First-principles data

Compound, Case, Functional, Remark, Theoretical change in the band gap on doping (between the host-like band edges) [eV]
rhombohedral (R3m) InGaZnO4 in which 6.25% of the In is replaced by Y ([Y] = 7.7×10²⁰ cm⁻³), "ordered uncharged dopants in a crystal with separate gallium and zinc layers, r2SCAN-optimized lattice of the undoped material, spin-orbit effects ignored", TASK on r2SCAN geometries, the same calculation in HSE06 missed its lab check, 0.075
ZnSe (F-43m) with Li on 3.12% of the Zn sites (6.9×10²⁰ cm⁻³), "periodic array of neutral dopants, at the undoped r2SCAN lattice, no spin-orbit coupling", DFT (r2SCAN), the same calculation in HSE06 missed its lab check, 0.061
cubic BN (F-43m) with Sn on 3.12% of the B sites (2.7×10²¹ cm⁻³), "periodic array of neutral dopants, at the undoped r2SCAN lattice, no spin-orbit coupling", LAK on r2SCAN geometries, the same calculation in HSE06 missed its lab check, -0.249
"In2O3:Br (Ia-3, [Br] = 9.5×10²⁰ cm⁻³, 2.08% of O sites)", "periodic dopants in charge state q = 0, undoped lattice parameters from r2SCAN, w/o SOC", LAK on r2SCAN geometries, the same calculation in HSE06 missed its lab check, 0.036